At the r2SCAN meta-GGA level, Ni2PdZn4 in I4/mmm shows a quadrupole coupling size (Pd) of 120 MHz, a highest NQR line (Pd) of 36.0 MHz, a field gradient Vzz (Zn) of 6.75 ×10²¹ V/m², a field gradient's asymmetry (Zn) of 0.05, a quadrupole coupling size (Zn) of 19.9 MHz and a highest NQR line (Zn) of 5.97 MHz.

According to r2SCAN meta-GGA, tetragonal MnRh6Cu intermetallic in P4/mmm has a quadrupole coupling size (Cu) of 0.754 MHz and a highest NQR line (Cu) of 0.377 MHz.

At the r2SCAN+U level, monoclinic Ca2CoNbO6 (calcium cobalt niobium oxide) in P2_1/m shows a quadrupole coupling size (Nb) of 38.6 MHz and a highest NQR line (Nb) of 6.42 MHz.

At the r2SCAN meta-GGA level, monoclinic SrZn(SeO3)2 in P2_1/c shows a quadrupole coupling size (Zn) of 12.4 MHz and a highest NQR line (Zn) of 3.32 MHz.

At the r2SCAN meta-GGA level, hexagonal ScNi2Sb (scandium nickel antimonide) in P6_3/mmc shows a quadrupole coupling size (Ni) of 12.7 MHz, a highest NQR line (Ni) of 6.35 MHz, a field gradient Vzz (Sb) of 12.2 ×10²¹ V/m², a field gradient's asymmetry (Sb) of 0.00, a quadrupole coupling size (Sb) of 160 MHz and a highest NQR line (Sb) of 47.9 MHz.

According to r2SCAN meta-GGA, Ti6N in P-31m has a quadrupole coupling size (N) of 0.176 MHz and a highest NQR line (N) of 0.132 MHz.

At the r2SCAN meta-GGA level, orthorhombic CaLaPtSi3 (calcium lanthanum platinum silicide) in Fmmm shows a quadrupole coupling size (La) of 10.8 MHz and a highest NQR line (La) of 2.32 MHz.

According to r2SCAN+U, monoclinic NaSr2PuO6 (sodium strontium plutonium oxide) in P2_1/c has a quadrupole coupling size (Sr) of 34.2 MHz and a highest NQR line (Sr) of 5.61 MHz.

At the r2SCAN+rVV10 level, hexagonal La6NiBi2 intermetallic in P-62m shows a quadrupole coupling size (Bi) of 45.2 MHz and a highest NQR line (Bi) of 7.13 MHz.

At the r2SCAN meta-GGA level, monoclinic Cu6ZnGa2 intermetallic in C2/m shows a quadrupole coupling size (Ga) of 3.42 MHz and a highest NQR line (Ga) of 1.93 MHz.

According to r2SCAN meta-GGA, SrMgPdGe2 in I-4m2 has a quadrupole coupling size (Mg) of 1.27 MHz, a highest NQR line (Mg) of 0.382 MHz, a field gradient Vzz (Ge) of -7.89 ×10²¹ V/m², a field gradient's asymmetry (Ge) of 0.25, a quadrupole coupling size (Ge) of 37.4 MHz and a highest NQR line (Ge) of 6.20 MHz.

According to r2SCAN meta-GGA, tetragonal EuCu2SiS4 in I-42m has a quadrupole coupling size (S) of 14.6 MHz and a highest NQR line (S) of 8.10 MHz.

According to r2SCAN meta-GGA, ZrCoNiSi2 in I-4m2 has a quadrupole coupling size (Co) of 5.80 MHz, a highest NQR line (Co) of 1.24 MHz, a field gradient Vzz (Ni) of 0.19 ×10²¹ V/m², a field gradient's asymmetry (Ni) of 0.18, a quadrupole coupling size (Ni) of 0.746 MHz and a highest NQR line (Ni) of 0.375 MHz.

At the r2SCAN meta-GGA level, tetragonal Hf4PdGa intermetallic in P4/mcc shows a quadrupole coupling size (Pd) of 91.9 MHz, a highest NQR line (Pd) of 27.6 MHz, a field gradient Vzz (Ga) of 7.30 ×10²¹ V/m², a field gradient's asymmetry (Ga) of 0.00, a quadrupole coupling size (Ga) of 30.2 MHz and a highest NQR line (Ga) of 15.1 MHz.

According to r2SCAN meta-GGA, triclinic KZn2(HPO4)(PO4) in P-1 has a quadrupole coupling size (H) of 0.185 MHz and a highest NQR line (H) of 0.144 MHz.

According to r2SCAN meta-GGA, monoclinic Ca2MgUS6 (calcium magnesium uranium sulfide) in P2_1/c has a quadrupole coupling size (Mg) of 1.29 MHz, a highest NQR line (Mg) of 0.354 MHz, a field gradient Vzz (U) of 9.35 ×10²¹ V/m² and a field gradient's asymmetry (U) of 0.88.